HSE06 gives a Mo substitutional on Ga in monoclinic gallium oxide (tetrahedral Ga site, charge state +1, 2 unpaired electrons) a Mo self-force constant along the softest principal axis of 19.8 eV/Å², a middle eigenvalue of the on-site force-constant matrix of Mo of 27.1 eV/Å² and a largest eigenvalue of the on-site force-constant matrix of Mo of 35.5 eV/Å².